First-principles data

r2SCAN predicts that BaNaMg2In2 (P-3m1) (on the lattice of BaCaMg2In2) has a ρλ figure of merit for c-axis transport of 37.72 10⁻¹⁶ Ω m².
r2SCAN+rVV10 gives Sb₃S₂ (#139) a lowest zone-center optical phonon frequency (negative if imaginary) of -98.24 cm-1.
r2SCAN gives MgHfSiO₅ (#9) a lowest zone-center optical phonon frequency (negative if imaginary) of 91.80 cm-1, a mean electronic dielectric constant ε_∞ of 3.180 and a polarization-averaged long-wavelength refractive index of 1.783.
MACE-MPA-0 (machine-learned potential) gives Co6In2CN (Fm-3m) a modulus of rigidity (Hill average) of 89.70 GPa, a polycrystalline Young's modulus (Hill) of 232.7 GPa, a maximum phonon frequency at Γ (simulation cell) of 486.0 cm-1, a formation energy referenced to the Pm3̄m phases of Co₃InN and Co₃InC of -24.13 meV/atom, a Poisson's ratio from the Hill-averaged bulk and shear moduli of 0.297 and a longitudinal wave velocity of the polycrystalline aggregate of 5.880 km s⁻¹.
vdW-DF-cx predicts that K₂Cs₂SSe (#99) has a V/N of 38 A^3/atom.
PBEsol gives AgF₂H (#194) (+1.5% [11̄00]/[0001] shear strain) (remark: without LO-TO splitting) a highest phonon wavenumber at q = 0 (without LO–TO splitting) of 2133 cm-1.
rev-vdW-DF2 predicts that Te2As2S (R-3m) (at 2 GPa) has a V/N of 24 A^3/atom.
PBEsol predicts that SnSi₆C (#156) (at a pressure of 10 GPa) (remark: without LO-TO splitting) has a highest phonon wavenumber at q = 0 (without LO–TO splitting) of 609 cm-1.